{"compound": "Sr6TaO8", "space_group": "Fm-3m", "method": "TASK", "electronic DOS in a window of about ±0.4 eV centered on the Fermi energy [states/eV per atom]": 0.197}
{"compound": "GdSnO", "space_group": "#129", "system": "Cl_O defect, on 1 of 8 sublattice sites", "method": "HSE06", "electronic DOS in a window of about ±0.4 eV centered on the Fermi energy [states/eV per atom]": 0.192, "spin polarization P close to the Fermi level [%]": 5.26, "largest single-site spin moment (m_max) [Bohr magnetons]": 6.940}
{"compound": "Nb3Te4", "space_group": "#176", "system": "Pb_Nb defect, on 1 of 12 sublattice sites", "method": "MS-B86bl", "electronic DOS in a window of about ±0.4 eV centered on the Fermi energy [states/eV per atom]": 0.450}
{"compound": "La3NiIr2Zn3", "space_group": "#189", "method": "HSE06", "electronic DOS in a window of about ±0.4 eV centered on the Fermi energy [states/eV per atom]": 0.453}